According to DFT (r2SCAN), tungsten-molybdenum glass (62 at.% W and 38 at.% Mo) (remark: a learned potential made the glass) has a density of 15.29 g/cm³, a ⟨CN⟩ of 12.8, an average nearest-neighbor bond length of 2.886 Å and a formation energy per atom of 0.399 eV/atom.

According to r2SCAN+rVV10, amorphous Ge32As14Se54 (remark: a learned potential made the glass) has a density of 4.450 g/cm³, an E-modulus of 21.1 GPa, a ⟨CN⟩ of 2.76, an average nearest-neighbor bond length of 2.421 Å and a formation energy per atom of -0.132 eV/atom.

At the a learned potential level, arsenic-tellurium glass (24 at.% As and 76 at.% Te) shows a density of 5.637 g/cm³, a number density of atoms of 29.53 atoms/nm³ and a ⟨r⟩ of 2.557.

At the r2SCAN with HSE06's shift level, Si32.5Sr11.4O15.1N40.9 glass (remark: a learned potential made the glass) shows a calculated Tauc band gap of 4.47 eV and a n(633 nm) of 1.907.

According to DFT (r2SCAN), Al21.8Si15.2O63 glass (remark: a learned potential made the glass) has a formation energy per atom of -3.016 eV/atom.

At the r2SCAN with HSE06's shift level, silicon-tellurium-sulfur glass (20 at.% Si, 34 at.% Te and 46 at.% S) (remark: a learned potential made the glass) shows a n(1550 nm) of 2.740.

At the r2SCAN+rVV10 level, amorphous Ge20S80 (remark: a learned potential made the glass) shows a density of 2.447 g/cm³, an E-modulus of 10.8 GPa, a ⟨CN⟩ of 2.40, an average nearest-neighbor bond length of 2.178 Å and a formation energy per atom of -0.143 eV/atom.

At the DFT (r2SCAN) level, amorphous Si46N39C15 at 2.972 g/cm³ (remark: a learned potential made the glass) shows a static k value of 10.5.

At the r2SCAN+rVV10 level, Zr18.4Ta10Al3.9O67.7 glass (remark: a learned potential made the glass) shows a density of 6.137 g/cm³, an E-modulus of 115 GPa, a mean coordination of the cations of 6.04, an average nearest-neighbor bond length of 2.061 Å and a formation energy per atom of -3.39 eV/atom.

At the r2SCAN with HSE06's shift level, La27.1Hf4.1Ta3.8Y2.6O62.3 glass (remark: a learned potential made the glass) shows a calculated Tauc band gap of 5.04 eV and a n(633 nm) of 2.097.

According to DFT (r2SCAN), HZO glass (Hf:Zr = 88:12) (remark: a learned potential made the glass) has a static k value of 20.3.

According to DFT (r2SCAN), Si23.4Ca14.9O61.7 glass (remark: a learned potential made the glass) has a static k value of 8.16.